[r2SCAN] tetragonal Nb4RuGe3 (I4/mcm, tetragonal) (remark: the magnetic order is undecided): maximum local magnetic moment = 0.87 μB, saturation magnetization = 0.10 T, abs(P(EF)) = 10 %, FM stabilisation energy against the most favourable competing order = 2 meV per magnetic atom
[r2SCAN+U] monoclinic Gd2CuTiO6 (P2_1/c, monoclinic): maximum local magnetic moment = 6.84 μB, saturation magnetization = 0.00 T, FM stabilisation energy against the most favourable competing order = -38 meV per magnetic atom
[r2SCAN] orthorhombic Gd3NbO7 (Ama2, orthorhombic) (remark: the magnetic order is undecided): maximum local magnetic moment = 6.87 μB, saturation magnetization = 0.00 T, FM stabilisation energy against the most favourable competing order = -3 meV per magnetic atom
[r2SCAN] trigonal Li2Ca6Sc4O11 (P-3m1, trigonal) (remark: the magnetic order is undecided): maximum local magnetic moment = 0.26 μB, saturation magnetization = 0.06 T, abs(P(EF)) = 38 %, FM stabilisation energy against the most favourable competing order = 0.0 meV per magnetic atom
[r2SCAN] La3Al2I4 (P-3m1): maximum local magnetic moment = 0.08 μB, saturation magnetization = 0.02 T, abs(P(EF)) = 14 %, FM stabilisation energy against the most favourable competing order = 5 meV per magnetic atom
[r2SCAN] SrBiFeTiO6 (Pc): maximum local magnetic moment = 3.75 μB, saturation magnetization = 0.00 T, FM stabilisation energy against the most favourable competing order = -122 meV per magnetic atom
[r2SCAN] NASICON-type MnTi4(PO4)6 (remark: the magnetic order is undecided): maximum local magnetic moment = 4.33 μB, saturation magnetization = 0.13 T, FM stabilisation energy against the most favourable competing order = 0.0 meV per magnetic atom
[r2SCAN+U] SrYTi2O6 (Pc): maximum local magnetic moment = 0.61 μB, saturation magnetization = 0.10 T, FM stabilisation energy against the most favourable competing order = 2 meV per magnetic atom
[r2SCAN] Co8Sn (I4/mmm): maximum local magnetic moment = 1.90 μB, saturation magnetization = 1.55 T, abs(P(EF)) = 50 %, FM stabilisation energy against the most favourable competing order = 149 meV per magnetic atom
[r2SCAN+U] SrMn2O3 (P-3m1): maximum local magnetic moment = 4.31 μB, saturation magnetization = 0.00 T, FM stabilisation energy against the most favourable competing order = -38 meV per magnetic atom
[r2SCAN] Cr23C6-type Fe23B6: maximum local magnetic moment = 3.08 μB, saturation magnetization = 2.21 T, abs(P(EF)) = 40 %, FM stabilisation energy against the most favourable competing order = 51 meV per magnetic atom [expt.: saturation magnetisation 1.7 T (298 K)]
[r2SCAN+rVV10] tetragonal Ac4Bi2O3 (P4_2/nnm, tetragonal) (remark: the magnetic order is undecided): maximum local magnetic moment = 0.07 μB, saturation magnetization = 0.03 T, abs(P(EF)) = 9 %
[r2SCAN] PdCrNbO6 (P-421m) (remark: the magnetic order is undecided): maximum local magnetic moment = 2.33 μB, saturation magnetization = 0.00 T, FM stabilisation energy against the most favourable competing order = -1 meV per magnetic atom
[r2SCAN+U] LiFeF4 (P21/c): maximum local magnetic moment = 4.03 μB, saturation magnetization = 0.00 T, FM stabilisation energy against the most favourable competing order = -57 meV per magnetic atom
[r2SCAN+U] CuO (Pnma): maximum local magnetic moment = 0.65 μB, saturation magnetization = 0.00 T, FM stabilisation energy against the most favourable competing order = -57.9 meV per magnetic atom [expt.: CuO (C2/c): ordered moment 0.65 μB (for Cu)]
[r2SCANh] monoclinic Tl2NiTiO6 (P2_1/c, monoclinic): maximum local magnetic moment = 1.69 μB, saturation magnetization = 0.00 T, FM stabilisation energy against the most favourable competing order = -4 meV per magnetic atom